DFT results

formula	case	theory	remark	E_mix (reference: PbSe and PbS sheets of the same type) [meV atom⁻¹]
Pb8Se5S3	2D sheet	DFT-PBE	doubtful: the cell and its end members may not have kept one structure	0.493
Pb4Se3S	2D sheet	DFT-PBE	doubtful: the cell and its end members may not have kept one structure	6.765
Pb8SeS7	2D sheet	MACE-MPA-0 (machine-learned potential)	doubtful: the cell and its end members may not have kept one structure	0.688